DFT results

We ran HSE06 (with r2SCAN's spin-orbit coupling added) on Rb₂Ge₂Se₅ [Cmcm, #63] (gap: HSE06, wavelength: 589, thickness: 500) and found that its bandgap calculated with spin–orbit coupling (SOC) is 2.91 eV and its theoretical band gap indirectness with SOC (E_dir − Eg) is 0.00 eV.
When Pb2TeI2 [R-3m] (temperature: 300, bands: hse06, carriers: holes, doping: 19) is calculated with derived from HSE06+D3 and from r2SCAN's bands fitted to HSE06's (with spin-orbit coupling), the bandgap calculated with spin–orbit coupling (SOC) is 1.01 eV.
When Ga9As7S2Cl2 [Imm2] (temperature: 300, bands: hse06, carriers: electrons, doping: 19) is calculated with derived from HSE06 and from r2SCAN's bands fitted to HSE06's (with spin-orbit coupling), the bandgap calculated with spin–orbit coupling (SOC) is 1.44 eV.